compound  symmetry  functional  energy difference ΔE with respect to the Ima2 phase [meV per atom]
zinc germanium dinitride (ZnGeN2)  P3m1  PBEsol  -265.9